In2GaAs2Sb in No. 44, (010) facet, t_film = 6.4 Å by WC (remark: doubtful: it includes the strain energy of another functional's geometry) => surface energy 0.59 J/m2
GaAlO3 in No. 155, neutral gallium-on-aluminum antisite, 40 atoms per supercell, pure elements as reference by PBE => defect formation energy 2.98 eV
MnP-type iridium monosilicide, (001) facet, t_film = 6.3 Å by r2SCAN => density of states within about 0.2 eV of the Fermi level 0.439 states/eV per atom
Al2O3 in R-3, (11-20) surface, 4.8 Å film by PBEsol => ionization energy 7.03 eV
Co2PtNi9 in P4/mmm, Cu substituting for Ni (site 4 of 4), 5.56% Cu by PBE => lattice constant a 3.580 Å, lattice constant c 10.66 Å, mean distance from the doped site to its 12 nearest neighbours 2.510 Å, change in volume per atom 0.405 %
WC-type vanadium monocarbide, (11-20) facet, t_film = 5.6 Å by r2SCAN (remark: doubtful: it includes the strain energy of another functional's geometry) => surface energy 2.82 J/m2; vs experiment: VC (Fm-3m): mean surface energy = 1.35 J/m²
CSi3 in No. 160, (11-20) facet, t_film = 6.8 Å by MEAM (force field) => surface energy 1.98 J/m2
ZrSn2SiO8 in No. 8 by rigid-ion Morse (force field) => volume 27.6 Å³/atom
Sn2Ge3SiN8 in No. 8 by PBE0 => theoretical widest gap near the Fermi level 3.128 eV, theoretical gap between filled and empty levels 3.128 eV
InSe (indium(II) selenide) in No. 160, nanosheet, 1 ML by r2SCAN+rVV10 (remark: doubtful: it includes the strain energy of another functional's geometry) => energy of formation -0.60 eV/atom
CoNiSi4 in No. 12, (100) facet, t_film = 12.3 Å by r2SCAN (remark: doubtful: it includes the strain energy of another functional's geometry) => surface energy 1.49 J/m2
ordered PtGe0.5Si0.5 in No. 11 by MACE-MPA-0 (machine-learned potential) => volume 16.0 Å³/atom